Simulation summary

HSE06 predicts that Sc on Si's site in diamond cubic Si [Fd-3m] (net spin 1 μB at charge 0 and 0 μB at charge -1) has an acceptor ionization energy (0/-1) of 0.36 eV and an acceptor level (0/-1) below E<sub>c</sub> of 0.78 eV.

HSE06 + Boltzmann transport with a constant relaxation time gives HfIrSn [P-62m] (relaxed using the r2SCAN functional) (remark: the same calculation in r2SCAN missed its lab check on Hall coefficients for a constant mean free path; so anisotropic that a polycrystal's value can lie far from the mean; numerically unsure, as it hardly conducts in one direction) a low-field ordinary Hall constant at 295 K for a field applied along the a direction (positive if hole-like) of 10.4 ×10⁻¹⁰ m³/C, a 295 K low-field ordinary Hall coefficient (B along c, electrons negative, holes positive) of 10.5 ×10⁻¹⁰ m³/C and an ordinary Hall effect (OHE) coefficient averaged over orientations at 295 K (weak field, negative for electrons) of 10.5 ×10⁻¹⁰ m³/C.

ωB97M-V//PBE0-D3(BJ) in PySCF gives the gas-phase reaction IrCp(CO)(NH3) → IrCp(NH3) + CO (remark: not checked against measurements) a BDE_298 of 251.5 kJ/mol.

transition-state theory on optB88-vdW//r2SCAN+rVV10 gives tetrakis(dimethylamido)hafnium adsorbed on a full inhibitor layer of iodoethane (bound by EtI → C2H4* + I* + ½ H2; 2.7 per nm²), less one molecule per cell, on W(110) (clean surface) (1.48 nm² of surface per supercell) (remark: not checked against measurements; the reference layer relaxed to a lower form; with estimated vibrations) an E<sub>a</sub>(molecular desorption, 250 °C) in the Arrhenius rate law of 1.00 eV, a lg(k<sub>des</sub>/s⁻¹), molecular desorption, T = 150 °C of 7.1, a lg(k<sub>des</sub>/s⁻¹), molecular desorption, T = 250 °C of 9.4 and a lg(k<sub>des</sub>/s⁻¹), molecular desorption, T = 350 °C of 11.0.